MoTeSe, sheet by PET-OMat-S (machine-learned potential) → mean in-plane Young's modulus of the sheet 66.11 N/m